| compound | case | method | remark | mean energy of the minority-spin In s level in the conduction band (above the valence band edge) [eV] | bottom of the minority-spin In s level in the conduction band (above the valence band edge) [eV] | top of the minority-spin In s level in the conduction band (above the valence band edge) [eV] | filling of the minority-spin In s level in the conduction band [%] | share on In of the minority-spin In s level in the conduction band [%] |
|---|---|---|---|---|---|---|---|---|
| crystalline ZnTe (F-43m) containing 6.25 In_Zn impurities per hundred Zn sites (1.1×10²¹ cm⁻³) | ordered neutral dopants, r2SCAN+rVV10 lattice parameters of the pristine host, spin-orbit coupling neglected | HSE06 on r²SCAN geometries | not checked against measurements; its carriers are neither clearly free nor bound | 2.54 | 2.41 | 2.59 | 0.0 | 35 |